Compound, Space group, Case, Method, Result
Ba3Bi2, No. 164, -, SevenNet-0 (machine-learned potential), lowest optical phonon at the zone centre (negative if imaginary) 35.94 cm⁻¹
CGe7, No. 6, -, PBEsol, lowest optical phonon at the zone centre (negative if imaginary) 47.46 cm⁻¹
La2Pd2PBiO2, P4mm, at 5 GPa, r2SCAN, lowest optical phonon at the zone centre (negative if imaginary) 51.70 cm⁻¹
O1-NiO2, P-3m1, +0.75% uniaxial strain along [1-100], rev-vdW-DF2, lowest optical phonon at the zone centre (negative if imaginary) 484.1 cm⁻¹; mean lattice thermal conductivity at 300 K 194.0 W/(m K); lattice thermal conductivity across the c axis at 300 K 289.4 W/(m K); lattice thermal conductivity along the c axis at 300 K 3.135 W/(m K); mean lattice thermal conductivity at 300 K with a single isotope of each element 227.3 W/(m K)
elemental silicon, No. 206, "under biaxial strain of +1.5% in the (110) plane, other dimensions fixed", PET-OMat-S (machine-learned potential), lowest optical phonon at the zone centre (negative if imaginary) 165.0 cm⁻¹
Ge2O6Ti, No. 162, lattice parameters set to TiSn2O6 values, LDA, lowest optical phonon at the zone centre (negative if imaginary) -240.6 cm⁻¹; mean electronic relative permittivity 7.006; long-wavelength refractive index (mean over directions) 2.647; birefringence (extraordinary less ordinary index) 0.065
OSc4Se3, No. 65, -, MACE-MPA-0 (machine-learned potential), lowest optical phonon at the zone centre (negative if imaginary) 40.33 cm⁻¹
Ba3I2N4Sr, No. 1, -, PET-OMat-S (machine-learned potential), lowest optical phonon at the zone centre (negative if imaginary) 52.31 cm⁻¹
VRuCoSi3, R3m, at 6 GPa, r2SCAN, lowest optical phonon at the zone centre (negative if imaginary) 163.2 cm⁻¹
CdZn4Se4Te, R3m, -1.6% biaxial strain in the (11-20) plane, SevenNet-l3i5 (machine-learned potential), lowest optical phonon at the zone centre (negative if imaginary) 21.95 cm⁻¹
ordered Si1.5Ge0.5C3, No. 8, -, HSE06, lowest optical phonon at the zone centre (negative if imaginary) 173.6 cm⁻¹
TaAg2Ga3, P4mm, -, MACE-MPA-0 (machine-learned potential), lowest optical phonon at the zone centre (negative if imaginary) 24.70 cm⁻¹